LDA gives a nanosheet of SSeSn (remark: without LO-TO splitting) a top zone-centre optical mode of 341 1/cm.